Crystal, Symmetry, Case, Method, Remark, Result
V2AlC, P63/mmc, "Mn migration by the vacancy mechanism, on Al's site, paired with a vacancy of Al", RPBE on r2SCAN geometries, -, magnetic moment of the manganese atom in the minimum-energy configuration 3.17 μB
gaseous PtH(SH)Cl2(CO)2, -, -, ωB97X-D3(BJ), -, permanent dipole moment 3.52 D
surface-bound CH₃CCHCCH on aluminum-terminated Ni₂Al₃(10-11), -, -, RPBE//rev-vdW-DF2, the same calculation in rev-vdW-DF2 missed its lab check, "E_f (vs. CH₄(g), H₂(g)) 5.97 eV"
"Si(110), with one H on each top Si atom, after adsorbing 3.2 HCl per nm²", -, "reaction HCl(g) → HCl(surface, split or whole), 1.25 nm² cell", RPBE//r2SCAN+rVV10, "r2SCAN+rVV10 missed its lab check on metals; a rebuilt layer, which a real surface needn't reach", "integral reaction energy at this coverage, averaged from zero coverage -0.40 eV; mean reaction energy between 2.4 nm⁻² and this coverage -0.40 eV"
RuSi, Pm-3m, "uniaxial strain ⊥ (110), zero transverse strain", r²SCAN, -, small-strain longitudinal modulus 419 GPa
"indium gallium oxide (amorphous, 1 In per 1 Ga)", -, "O atom (bonded to 1 In and 2 Ga; to 2 In and 2 Ga without the defect; 2.55 Å from the defect) at an O vacancy with one H 3.3 Å away (charge -1; as H on metal; the missing O was bonded to 1 In and 2 Ga; the metals nearest to the vacant site are In at 1.5 Å, Ga at 1.7 Å, Ga at 2.7 Å, Ga at 3.5 Å and In at 3.7 Å)", LAK on r2SCAN geometries, "such values missed their lab check; a learned potential made the glass; metals trap two of the electrons, and in HSE06 such forms are almost never as stable as charge +1; the sign means little, as η is near 1", oxygen-17 quadrupolar coupling C_Q -3.89 MHz
the 180° domain wall on (11-20) in R3c LiTaO3, -, "the Y wall, at +3% biaxial strain across the polar axis", r2SCAN+rVV10, not checked against measurements, "theoretical band gap Eg (of a single domain, on the supercell's k-mesh) 4.3 eV; theoretical band gap Eg (with the walls, on the supercell's k-mesh) 4.0 eV; VBM position relative to the single-domain VBM 0.04 eV; conduction-band edge shift relative to a single domain -0.26 eV"
decomposition of AlCl₃* to AlCl₂* + Cl* over Al/Ir-terminated IrAl(110) in the presence of preadsorbed atomic fluorine (9.8 atoms/nm²), -, lateral cell area: 1.02 nm², RPBE//rev-vdW-DF2, the surface itself rearranges; the layer rearranges into a lower form than its reference; an adsorbed state may be short-lived; it may split as it lands; the layer has a lower arrangement that the search missed; counts from the reactant's rearranged layer; the search may have missed a lower arrangement of the layer; may include a further rebuilding of the surface, reaction barrier measured from the adsorbed reactant 0.05 eV
amorphous In-Ga oxide (In:Ga = 3:1), -, "O atom (bonded to 3 In and 1 Ga; 3.03 Å from the defect) at an O vacancy (charge +2; the missing O was bonded to 2 In and 1 Ga; nearest metals Ga at 2.1 Å, In at 2.5 Å, In at 2.7 Å, In at 3.1 Å and In at 3.2 Å)", HSE06 on r2SCAN geometries, such values missed their lab check; a learned potential made the glass, oxygen-17 quadrupolar coupling C_Q 2.24 MHz
aqueous cleavage of the Si-N bond of Si(OSi(OH)3)(OH)2-NHSiH3 (a cluster model of nitride with silica on it) by H2F3⁻, -, "associative pathway, 3 additional explicit waters, etchant concentration 1 mol/L", ωB97M-V/SMD//B3LYP-D4, this method missed its lab check; ωB97M-V's Si-N barriers are far below those from measured etch rates, gas-phase electronic contribution to the activation free energy at 25 °C -120.6 kJ/mol; continuum solvation contribution to the Gibbs energy of activation at 25 °C 61.1 kJ/mol; ZPE contribution to ΔG‡ at 25 °C 26.2 kJ/mol; thermal enthalpy term in the activation free energy at 25 °C -7.5 kJ/mol; entropy term (-TΔS) of the free energy barrier at 25 °C 74.7 kJ/mol
HfO2, Pca21, "C on O's site next to Y on Hf's site, charge 0, spin 1/2, on the O site with 4 Hf at a mean 2.18 Å, about C1 symmetry, nucleus: Hf with 6 O at 2.06 to 2.24 Å and 1 C at 2.38 Å, 2.38 Å from the atom with the most spin", PBEsol on HSE06 geometries, the electron may be partly the host's own, spin density integrated over the atom's Voronoi cell 0.056 electrons
"H-Ge(100) surface (2×1, 1 H on each dimer atom)", -, "etch step (*Ge)2(*GeH)GeF + HF(g) + H2O(g) → (*Ge)2GeF2 + *GeH2 + H2O(g) (HF breaking the Ge-Ge dimer bond, with H2O as the proton's relay), 1.28 nm² slab model", r2SCAN+rVV10, not checked against measurements, energy of co-adsorption of both molecules prior to reaction (exothermic negative) -1.12 eV
Cl_Si substitution at the coincidence-site-lattice interface between tetragonal MoSi₂(110) and bcc Ta(110), -, "most compressed Si site substituted, 1.06 nm² of interface per solute atom, supercell of 3:7 surface unit cells, rotated 24.7°, strain on Ta 1.4% and -3.1%", r²SCAN, "not checked against measurements; an idealized interface, with no sites tried inside the Ta", energy of the segregated solute minus that of the solute on a substitutional site in bulk MoSi₂ -0.67 eV
Al7BN8, Cm, "interstitial Mn, an ordered alloy, with the pure elements as reservoirs", r2SCAN with HSE06 band edges, a lower state may be missing; not checked against measurements, ΔHf (EF = E_VBM + Eg/2) 2.38 eV; stable charge state q at midgap EF 1 e
VSi₂, P6₂22, "Brᵢ defect, host Si forced off its site and replaced there by Br, exposed to 1 bar HBr + 1 bar H₂, compound formation suppressed", r²SCAN, "not checked against measurements; the lowest interstitial has a host atom off its site, which may take a high barrier to reach; in the undisturbed crystal it would dissolve less, bind to vacancies much more strongly and perhaps move faster", log10 of the bromine solubility (atoms per host atom) at 100 °C -121.1; log10 of the bromine solubility (atoms per host atom) at 400 °C -69.4; log10 of the bromine solubility (atoms per host atom) at 800 °C -45.4
β-phase Si₃N₄ (10-10) surface functionalized with NH₂ at 4.5 groups/nm² and NH at 4.5 groups/nm², -, "etch step (*N)2Si(OH)2 + H2O(g) → (*N)Si(OH)3 + *NH (H2O breaking the Si-N back bond; once the site has reacted with 1 H2O), 1.32 nm² slab model", r2SCAN+rVV10, charges from the smooth valence density, "q_Bader(TS) summed over the atoms from the gas -0.20 e; summed Bader partial charge of the atoms supplied by the gas (after reaction, before product desorption) -0.37 e"